Computed values

Compound; Space group; Case; Functional; Remark; Principal ¹⁷⁷Hf hyperfine value (smallest in size) [MHz]; Principal ¹⁷⁷Hf hyperfine value (middle in size) [MHz]; Principal ¹⁷⁷Hf hyperfine value (largest in size) [MHz]
m-hafnium oxide; -; Ba–W complex (Ba_Hf–W_Hf), charge -2, spin 1, about C1 symmetry, nucleus: Hf with 7 O at 2.06 to 2.27 Å, 3.41 Å from the atom with the most spin; hybrid DFT (HSE06); "hardly checked against measurements for such a metal; the isotropic part lacks core polarization"; 4.89; 5.30; 5.62
ordered Hf0.5Zr0.5O2; Pc; F–N complex (F_O–N_O), polar orthorhombic phase, Hf and Zr in alternate (001) planes, charge +1, spin 1/2, on the O site with 1 Hf and 2 Zr at a mean 2.11 Å and the O site with 2 Hf and 1 Zr at a mean 2.11 Å, about C1 symmetry, nucleus: Hf with 1 N at 2.11 Å and 6 O at 2.12 to 2.23 Å, 2.11 Å from the atom with the most spin; hybrid DFT (HSE06); "this charge is never the stable one; the isotropic part lacks core polarization"; -23.9; -25.5; -26.3